First-principles data

aqueous [Fe(H3SiO4)(OH)(H2O)4], octahedral, quintet, ligand bound by 1 O, protonated at O ×3; ligand, in any protonation state: silicate by ωB97M-V/SMD//B3LYP-D4 with no outer waters => Wiberg bond order of the Fe–O bond to the ligand 0.19, Wiberg bond index (WBI) between Fe and the hydroxo ligand 0.31, smallest WBI between Fe and a coordinated water molecule 0.11, highest WBI among the Fe–H2O bonds 0.14